Calculated properties

Task: estimate the r²SCAN+rVV10 result for scandium oxide bromide (No. 59) (T = 300 K).
Answer: median group velocity v_g of the heat carriers in the most thermally resistive direction 1.5 km s⁻¹ and median lifetime of phonons carrying heat along the worst-conducting direction 23 ps